DFT results

crystal; symmetry; system; method; volume [Å^3/atom]
monoclinic AlGa2InP4; Cm, No. 8; -; GFN1-xTB (tight binding); 22.9
tetragonal CNTi2; P4/mmm, No. 123; [100] axis strained uniaxially by +1%; DFT-PBE; 9.9
trigonal Al2LaO6Sc; P-3m1, No. 164; -; DFT-PBE; 12.1
AuCuGe2; P-3m1; +1% biaxial strain in the (10-10) plane; PET-MAD-S 1.6 (machine-learned potential); 17.4